Simulation summary

Calculations on nitrogen on the oxygen site next to tin on the indium site (N$_{\mathrm{O}}$–Sn$_{\mathrm{In}}$) in bixbyite In$_2$O$_3$ (Ia$\bar{3}$, #206) (in its lowest form at each charge) with DD-r2SCAN (remark: not checked against measurements) yield a trap level E$_t$ − E$_v$ (+1/0) of 1.97 eV, a ∂(ε(+1/0) − E$_{VBM}$)/∂P of -4 meV/GPa and a linear pressure coefficient of E$_{CBM}$ − ε(+1/0) of 40 meV/GPa.

Calculations on substitutional Se on the S site in a freestanding puckered SnS monolayer with r2SCAN+rVV10 with spin–orbit coupling (remark: an unsure charge correction; such values missed their lab check) yield a trap level E$_t$ − E$_v$ (0/−2) of 2.18 eV, a trap depth E$_c$ − E$_t$ (0/−2) of -0.40 eV, a defect level ε(0/-2) with respect to the vacuum level of -2.78 eV, a trap level E$_t$ − E$_v$ (+2/0) of -0.31 eV, a trap depth E$_c$ − E$_t$ (+2/0) of 2.10 eV and a defect level ε(+2/0) with respect to the vacuum level of -5.27 eV.